Calculated properties

Compound & Symmetry & Case & Functional & Remark & Result \\
\hline
a C dangling bond (backed by three C) with added H near the interface of SiO2 on diamond(111) & - & 0.9 Å into the diamond from interface 1 & DFT-HSE06 & one site in one model; shallow levels aren't counted; a lower structure may be missing & stable charge across the gap of diamond 0.00 e \\
monoclinic HfO$_{2}$ & P2$_{1}$/c, #14 & nearest-neighbor $\mathrm{Cu_{i}}$–$\mathrm{Al_{Hf}}$ pair, charge +1, spin 1/2, about C1 symmetry, nucleus: Hf with 7 O at 2.07 to 2.22 Å and 1 Cu at 2.69 Å, 2.69 Å from the atom with the most spin & r²SCAN on HSE06 geometries & hardly checked against measurements for such a metal; the isotropic part lacks core polarization & isotropic ¹⁷⁷Hf hyperfine coupling a -4.63 MHz; axial ¹⁷⁷Hf hyperfine coupling b (A∥ = a + 2b) -0.24 MHz \\
bare diamond(100), with symmetric dimers (2×1) & - & C atom (bonded to H and 2 C, and to C of the surface; one of 3 alike) of intact adsorbed pyridine, coverage 0.99 × 10¹⁴ cm⁻² & PBEsol ΔSCF on r²SCAN+rVV10 geometries & - & core-level C 1s binding energy (from the vacuum level of the adsorbate-free surface, calibrated to one measured line) 290.61 eV; core-level C 1s binding-energy shift (relative to the substrate's own line) -0.45 eV \\
monoclinic ZrO$_{2}$ & P2$_{1}$/c, #14 & $\mathrm{Se_{O}}$, O site surrounded by 3 Zr atoms averaging 2.09 Å away, m$_{tot}$(q = +3) = 1 μB, m$_{tot}$(q = +2) = 0 μB & HISS & it has rearranged away from the named sites; one charge is never the lowest (negative U); such values missed their lab check & emission width at 0 K (electron capture at charge +3) 0.55 eV \\
step SiH$_{3}$Cl* → SiH$_{2}$Cl* + H* on EtCp-precovered NiSi(111) (Ni/Si termination, 1.9 EtCp nm⁻²) & - & in-plane cell area 1.54 nm² & harmonic transition-state theory on RPBE//rev-vdW-DF2 & an adsorbed state may be short-lived; no saddle, as the path falls straight to the products; the reactant is unbound in this method, so this means little & log10 of the forward rate constant in s⁻¹ (200 °C) 12.6; log10 of the forward rate constant in s⁻¹ (300 °C) 12.5; log10 of the forward rate constant in s⁻¹ (400 °C) 12.5 \\
isolated system of one neutral technetium atom and one neutral rhenium atom & - & state: lowest found, energy reference: free atoms & scalar-relativistic CCSD(T) & not checked against measurements & interaction energy (0.35 Å apart) 10746.5 eV; interaction energy (0.4 Å apart) 7359.1 eV \\
WCl$_{5}$ on GaN(0001) where each top Ga atom carries either NH$_{2}$ (three in four) or NH$_{3}$ (one in four) & - & 0.95 intact molecules per nm² & ωB97M-V//r²SCAN+rVV10 & not checked against measurements; the slab has an unscreened polarization field; a bond of the surface opens & adsorption energy (negative if bound) -1.01 eV \\
Σ9 (552)/($\bar{1}$$\bar{1}$2)[1$\bar{1}$0] ATGB in bcc Ta & - & - & RPBE & not checked against measurements; may depend on the cell's size & work of separation 3.79 J/m² \\
amorphous In-Ga-Zn oxide (In:Ga:Zn = 2:3:1) & - & O atom (bonded to 1 In, 1 Ga and 1 Zn at 1.80 to 2.11 Å), defect-free, quenched sample 8 & LAK on r²SCAN geometries & such values missed their lab check; a learned potential made the glass & quadrupole coupling C_Q of ¹⁷O 3.29 MHz \\
Ti$_{2}$N & P4$_{2}$/mnm, #136 & $\mathrm{Rh_{N}}$, element-rich limits at μ$_{i}$ = μ$_{i}$(pure element) or where a vacancy formation energy reaches zero, other compounds neglected & RPBE on r²SCAN geometries & not checked against measurements & solution energy (Ti-rich, Rh from bulk Rh) 2.45 eV; solution energy (N-rich, Rh from bulk Rh) 6.00 eV \\
pristine (110) facet of Mo & - & ordered monolayer of the thiol C6H6S (R-SH → RS* + ½ H2, R = phenyl), surface density 4.09 molecules per nm², 2 in each cell & rev-vdW-DF2 & this kind of calculation missed its lab check; such tilts were far too large; a ring has leant over, and binds through its carbons & mean tilt of the tails from the surface normal 42 degrees \\
second transition state in the aqueous cleavage of the Si-F bond of Si(OH)3-F by OH⁻ & - & no further explicit waters, etchant at 1 mol/L, associative path; at this point: Si-F breaks & ωB97M-V/SMD//B3LYP-D4 & - & Si-F Wiberg bond order (bond to the leaving group) 0.17; intrinsic atomic orbital charge on the central Si 1.93 e; intrinsic atomic orbital charge on the leaving F -0.81 e \\
gaseous ReBr4 & - & name: rhenium tetrabromide & G0W0@ωB97X-D3(BJ)//ωB97X-D3(BJ) & not checked against measurements & binding energy of occupied level 7 (counted from the highest, with levels of like energy grouped) 11.7 eV; binding energy of occupied level 8 (counted from the highest, with levels of like energy grouped) 11.8 eV; binding energy of occupied level 9 (counted from the highest, with levels of like energy grouped) 11.9 eV; binding energy of occupied level 10 (counted from the highest, with levels of like energy grouped) 12.3 eV; binding energy of occupied level 11 (counted from the highest, with levels of like energy grouped) 12.5 eV; binding energy of occupied level 12 (counted from the highest, with levels of like energy grouped) 12.9 eV \\
aqueous H$_{2}$O$_{2}$ oxidizing the Si-Si bond of the silicon model cluster SiH$_{3}$-SiH$_{3}$ & - & extra explicit H2O: 2, etchant: 1 mol/L, reaction type: multistep oxidation & r²SCAN-D4/SMD//B3LYP-D4 & this method missed its lab check & Gibbs energy of the reactant complex relative to the separated reactants (25 °C) 28.6 kJ/mol; Gibbs energy of the first transition state relative to the separated reactants (Si-O forms, 25 °C) 115.3 kJ/mol; Gibbs energy of the intermediate relative to the separated reactants (with the bond whole, 25 °C) 104.6 kJ/mol; Gibbs energy of the second transition state relative to the separated reactants (Si-O forms, Si-Si breaks and O-O breaks, 25 °C) 92.3 kJ/mol; Gibbs energy of the product complex relative to the separated reactants (25 °C) -464.7 kJ/mol \\
a-In–Ga–Zn–O with cation ratio In:Ga:Zn = 3:1:1 & - & In atom (bonded to 6 O; 3.88 Å from the defect) at an O vacancy with one H 3.9 Å away (charge +1; as H on metal; the missing O was bonded to 1 In and 3 Zn; the metals nearest to the vacant site are Zn at 2.0 Å, Zn at 2.1 Å, Zn at 2.4 Å, In at 2.5 Å and In at 3.0 Å) & HSE06 on r²SCAN geometries & such values missed their lab check, which had only other elements; a learned potential made the glass; the sign means little, as η is near 1 & quadrupole coupling C_Q of ¹¹⁵In -191 MHz \\
p-OSG (SiCOH) with 2 CH3 per 3 Si (cell composition Si$_{27}$C$_{18}$O$_{45}$H$_{54}$) & - & reaction Si-CH3 + H2S → Si-SH + CH4 of one molecule with one Si-CH3 bond, at one 1.84 Å bond picked as typical, with the attacked Si bonded to O at 1.62, O at 1.62, O at 1.64 and C at 1.84 Å, and the leaving C to H at 1.09, H at 1.09, H at 1.09 and Si at 1.84 Å at angles of 111°, 111° and 111° to the bond & rev-vdW-DF2 on r²SCAN+rVV10 geometries & the same calculation in r2SCAN+rVV10 missed its lab check on reaction energies; the glass is a bond-switching model & reaction energy (from the free gas and the empty glass, with the by-product removed to the gas, negative if favourable) -0.58 eV \\